Calculated properties

## Cu2GdLa3O8 in #99
r2SCAN+U results
electrons per atom (filled shells, La 5d): 1.2
band centre from the valence band top (filled shells, La 5d): -2.15 eV
electrons per atom (filled shells, La 4f): 0.2
band centre from the valence band top (filled shells, La 4f): -1.13 eV
electrons per atom (filled shells, Gd 5d): 1.2
band centre from the valence band top (filled shells, Gd 5d): -2.20 eV